ScMn4Al8 (I4/mmm), (100) surface, ending in ScAl4 over Al; DFT (r2SCAN); workfunction: 4.4 eV
InZr3N2 (No. 194), (10-11) surface, terminated by Zr (out of InZrN), with N, In (out of InZrN), Zr, Zr, ZrN (out of InZrN) and N beneath; DFT (r2SCAN); workfunction: 3.2 eV
Ta3Si2 (No. 127), (1 1 0) surface, Ta2Si2-terminated, with Si beneath; DFT (r2SCAN); workfunction: 4.4 eV
TiPd2 (I4/mmm), (110) surface, ending in TiPd2 over TiPd2; DFT (r2SCAN); workfunction: 4.4 eV
Ag3SiSe4 (I-42m), (101) surface, ending in Se over Ag; r2SCAN+rVV10; workfunction: 6.0 eV
SrZnSi (P63/mmc), (10-11) surface, ending in Sr over Zn; DFT (r2SCAN); workfunction: 2.5 eV
ScFeC2 (No. 129), (1 1 1) surface, C-terminated, with ScC beneath; DFT (r2SCAN); workfunction: 3.9 eV
Ti3SiN (No. 63), (0 0 1) surface, TiSi-terminated, with Ti beneath; DFT (r2SCAN); workfunction: 4.0 eV
NiIr (C2/m), (100) surface, ending in NiIr over NiIr; DFT (r2SCAN); workfunction: 5.2 eV
Mo3Al2C (P4132), (111) surface, ending in Al over 3 Al; DFT (r2SCAN); workfunction: 4.5 eV
Sc3Si (No. 86), (0 0 1) surface, terminated by Sc (out of ScSi), with Si (out of ScSi) and 2 Sc beneath; DFT (r2SCAN); workfunction: 3.6 eV
Cu6Zn3Sn3Se4S8 (No. 8), (0 1 0) surface, terminated by Cu4S4 (out of Cu6S6), with Zn3Sn3Se4S2 beneath; DFT (r2SCAN); workfunction: 5.5 eV
VGa (No. 123), (1 0 0) surface, Ga-terminated, with V beneath; DFT (r2SCAN); workfunction: 4.2 eV
Zr2Co3Ir (No. 166), (0001) surface, terminated by 3 Co, with Zr beneath; DFT (r2SCAN); workfunction: 5.0 eV
Zr2Al3 (No. 43), (1 0 0) surface, ZrAl-terminated, with Al beneath; DFT (r2SCAN); workfunction: 3.9 eV
La3Pd4 (No. 148), (10-11) surface, La-terminated, with Pd beneath; DFT (r2SCAN); workfunction: 2.8 eV
PrNi5 (No. 191), (10-11) surface, terminated by a half-occupied layer of Ni, with PrNi2 beneath; DFT (r2SCAN); workfunction: 3.5 eV
La2Mg4PtAg (No. 38), (0 0 1) surface, terminated by a half-occupied layer of La, with 2 Mg and Ag beneath; DFT (r2SCAN); workfunction: 3.0 eV
Sr3In5 (No. 63), (1 0 0) surface, Sr3In5-terminated, with Sr3In5 beneath; DFT (r2SCAN); workfunction: 3.4 eV
Mo2AlC (No. 160), (0001) surface, Mo-terminated, with C, Mo and Al beneath; DFT (r2SCAN); workfunction: 4.7 eV
SmZnTl (No. 194), (20-23) surface, terminated by a half-occupied layer of Zn, with Tl beneath; DFT (r2SCAN); workfunction: 3.8 eV
Eu8In3 (No. 2), (0 1 0) surface, terminated by a half-occupied layer of Eu, with Eu2In beneath; DFT (r2SCAN); workfunction: 2.7 eV
Fe7Ir (P4/mmm), (001) surface, ending in 2 Fe over 2 Fe and FeIr; DFT (r2SCAN); workfunction: 3.7 eV
Mg2Rh5GeB2 (No. 127), (2 1 0) surface, Mg-terminated, with RhGe (out of Rh3Ge) and Mg beneath; DFT (r2SCAN); workfunction: 4.4 eV